{"formula": "HfO2", "case": "V migration by the interstitial mechanism, polar orthorhombic, charge +2, unpaired electrons: 3", "xc": "RPA+ on r²SCAN's orbitals", "remark": "r2SCAN's barrier changed by +0.32 eV from the smaller supercell to the larger, so it may not be converged in the cell's size; this method missed its lab check", "migration barrier along [0 0 1] [eV]": 2.94}
{"formula": "BiSnSbO6", "sg": "P312", "case": "vacant Sn site (Va(Sn))", "xc": "r²SCAN with HSE06 band edges", "remark": "further charges may be stable", "(1-/1+) defect level above the top of the valence band [eV]": 0.58, "(1-/1+) defect level below the bottom of the conduction band [eV]": 2.87, "(2-/1-) defect level above the top of the valence band [eV]": 0.95, "(2-/1-) defect level below the bottom of the conduction band [eV]": 2.50, "(4-/2-) defect level above the top of the valence band [eV]": 1.01, "(4-/2-) defect level below the bottom of the conduction band [eV]": 2.44}
{"formula": "Y0.5Ca0.5Ge", "sg": "Cmcm", "case": "disordered solid solution", "xc": "r2SCAN", "V/N [Å³/atom]": 24}
{"formula": "AlPO4", "sg": "P6222", "measured": "AlPO4 (berlinite, hexagonal, P3121): density 2.618 g/cm³ (X-ray)", "xc": "r2SCAN", "distance to the convex hull [meV atom⁻¹]": 14, "cohesive energy Ec [eV/atom]": 5.90, "crystallographic density Dx [g/cm³]": 2.37}